Computed values

r²SCAN+rVV10 run on GeSb3Se6 (R3, rhombohedral) finished: germanium 4s density of states at the Fermi energy per eV per germanium atom = 0.44, germanium 4p density of states at the Fermi energy per eV per germanium atom = 0.27, antimony 5s density of states at the Fermi energy per eV per antimony atom = 0.059, antimony 5p density of states at the Fermi energy per eV per antimony atom = 0.055, selenium 4p density of states at the Fermi energy per eV per selenium atom = 0.32